When MnSnAs (space group Fddd) is calculated with PBE, the length of lattice vector a is 5.026 Å, the cell length b is 9.409 Å and the c-axis length is 18.39 Å.
We ran rev-vdW-DF2 on WMoSeTe₂S (space group P3m1) (under biaxial strain of +1% in the (0001) plane) and found that its length of lattice vector a is 3.417 Å, its c-axis length is 13.26 Å, its theoretical density is 8.005 g cm⁻³, its avg. NN distance rNN is 2.580 Å, its distance from selenium to the closest atom in its first coordination shell is 2.559 Å and its distance from Se to its farthest first-shell neighbor is 2.559 Å.
We ran PBEsol on SnTiN2 (space group R-3m) and found that its length of lattice vector a is 3.088 Å, its c-axis length is 17.49 Å, its theoretical density is 6.713 g cm⁻³, its avg. NN distance rNN is 2.208 Å, its distance from tin to the closest atom in its first coordination shell is 2.542 Å and its distance from Sn to its farthest first-shell neighbor is 2.542 Å.
When TmVO4 (space group I41/amd) (-1% uniaxial strain along [110]) is calculated with PBE, the length of lattice vector a is 7.145 Å, the c-axis length is 6.294 Å, the theoretical density is 5.869 g cm⁻³, the avg. NN distance rNN is 1.818 Å, the distance from oxygen to the closest atom in its first coordination shell is 1.722 Å and the distance from O to its farthest first-shell neighbor is 1.722 Å. Experiment gives unstrained TmVO4 (tetragonal, I41/amd) a = 7.014, c = 6.223 Å.
When Ti₇C₂N₅ (space group C2/m) (C2/m ordered phase, 52% dissimilar pairs) is calculated with PBEsol, the length of lattice vector a is 9.492 Å, the cell length b is 4.225 Å, the c-axis length is 6.696 Å, the theoretical density is 5.360 g cm⁻³, the avg. NN distance rNN is 2.103 Å and the β (conventional cell) is 98.07 degrees.
When CdZnTe₂ (space group P4̄m2) is calculated with PBEsol, the length of lattice vector a is 4.417 Å, the c-axis length is 6.297 Å, the theoretical density is 5.853 g cm⁻³, the avg. NN distance rNN is 2.678 Å and the shortest interatomic distance involving Cd is 2.785 Å.
We ran PBEsol on BaTaO3 (space group Pm-3m) and found that its length of lattice vector a is 4.083 Å, its theoretical density is 8.935 g cm⁻³ and its avg. NN distance rNN is 2.211 Å.
We ran rev-vdW-DF2 on GaAl3B2N6 (space group Cm) and found that its length of lattice vector a is 14.36 Å, its cell length b is 2.783 Å, its c-axis length is 7.877 Å, its theoretical density is 3.174 g cm⁻³, its avg. NN distance rNN is 1.649 Å and its β (conventional cell) is 121.6 degrees.
We ran r²SCAN on BaHgPb (space group C2/m) (+1.5% biaxial strain in the (001) plane) and found that its length of lattice vector a is 12.40 Å, its cell length b is 5.408 Å, its c-axis length is 8.606 Å, its theoretical density is 8.830 g cm⁻³, its avg. NN distance rNN is 3.215 Å and its distance from lead to the closest atom in its first coordination shell is 3.104 Å.
When ZrHf2S4Se2 (space group P3m1) (-0.5% biaxial strain in the (0001) plane) is calculated with PBE+D3(BJ), the length of lattice vector a is 3.633 Å, the c-axis length is 17.58 Å, the theoretical density is 6.068 g cm⁻³, the avg. NN distance rNN is 2.570 Å, the distance from hafnium to the closest atom in its first coordination shell is 2.533 Å and the distance from Hf to its farthest first-shell neighbor is 2.667 Å.
We ran LDA on chalcopyrite CuGaSe₂ (under biaxial strain of +0.75% in the (001) plane) and found that its length of lattice vector a is 5.565 Å, its c-axis length is 10.89 Å, its theoretical density is 5.732 g cm⁻³, its avg. NN distance rNN is 2.378 Å, its distance from selenium to the closest atom in its first coordination shell is 2.363 Å and its distance from Se to its farthest first-shell neighbor is 2.424 Å. Experiment gives unstrained CuGaSe2 (chalcopyrite, I-42d) a = 5.61, c = 11 Å (298 K) and a density of 5.56 g/cm³.
When Li₅Cr₄FeO₁₀ (space group R3̄m) is calculated with PBE+U, the length of lattice vector a is 2.970 Å and the c-axis length is 72.70 Å.
When TiSiO4 (space group Pmma) is calculated with PBE, the length of lattice vector a is 5.480 Å, the cell length b is 5.676 Å, the c-axis length is 8.019 Å, the theoretical density is 1.863 g cm⁻³ and the avg. NN distance rNN is 1.687 Å.
We ran PBEsol on Pb₂ZrTiO₆ (space group Amm2) (-2% strain applied along the [100] axis) and found that its length of lattice vector a is 3.936 Å, its cell length b is 8.007 Å, its c-axis length is 8.546 Å, its theoretical density is 8.009 g cm⁻³, its avg. NN distance rNN is 2.030 Å and its distance from lead to the closest atom in its first coordination shell is 2.449 Å.
We ran PBEsol on Fe3Co3Pb2C2 (space group Pmmm) and found that its length of lattice vector a is 3.847 Å, its cell length b is 3.864 Å, its c-axis length is 7.732 Å, its theoretical density is 11.31 g cm⁻³ and its avg. NN distance rNN is 2.087 Å.
When Sn₂Ge₂Se₃Te (space group P4/mmm) (pressurized to 1 GPa) is calculated with r²SCAN, the length of lattice vector a is 5.877 Å, the c-axis length is 5.935 Å, the theoretical density is 6.052 g cm⁻³, the avg. NN distance rNN is 2.939 Å, the distance from selenium to the closest atom in its first coordination shell is 2.939 Å and the distance from Se to its farthest first-shell neighbor is 2.968 Å.